{"formula": "rhombohedral intermetallic V3Fe2Ga2", "sg": "R-3m, No. 166", "xc": "r²SCAN", "worst-axis ρ0λ [×10⁻¹⁶ Ω m²]": 68.1}
{"formula": "tetragonal palladium germanide (PdGe4)", "sg": "P4/nbm, No. 125", "xc": "r2SCAN+rVV10", "CIE L*": 86, "a* (CIELAB colour)": 0.00, "b* (CIELAB color)": -1, "colour coordinate C* (CIELAB)": 1}
{"formula": "monoclinic K2Sr3Si3O10", "sg": "C2/c, No. 15", "xc": "r²SCAN", "distance to the convex hull [meV atom⁻¹]": 0.0, "cohesive energy per atom [eV/atom]": 5.80, "density ρ [g cm⁻³]": 3.73}
{"formula": "orthorhombic C6H12BNO6", "sg": "C2221, No. 20", "xc": "r2SCAN+rVV10", "conduction-band effective mass [m₀]": 7.20}